DFT results

When RhCe2Ge (P21/m) is calculated with PBEsol, the average Rh-site bond length (9 nearest neighbors) is 2.919 Å.